First-principles data

K4BN2Cl [P2_1, #4] by DFT (r2SCAN) → computed lowest direct bandgap 0.87 eV
NaSrP (sodium strontium phosphide) [Pnma, #62], (210) facet by DFT (r2SCAN) → specific surface energy 0.64 J/m2